K3Sc3TeSe5 (space group Cm) by r2SCAN+D3(BJ)-ATM (remark: doubtful: it includes the strain energy of another functional's geometry) -> excess enthalpy over a mechanical mixture of R-3m KScSe2 and R-3m KScTe2 11.44 meV per atom